## Ca4CoSn8 intermetallic [Pmm2]
r²SCAN results
real part of the dielectric function at 633 nm: -11
imaginary part of the dielectric function at 633 nm: 14

## La3Pt2Sn4 intermetallic [C2/m]
r²SCAN results
first-neighbor distance r(Pt–Sn): 2.65 angstrom
first-neighbor distance r(La–Pt): 3.18 angstrom
first-neighbor distance r(La–Sn): 3.35 angstrom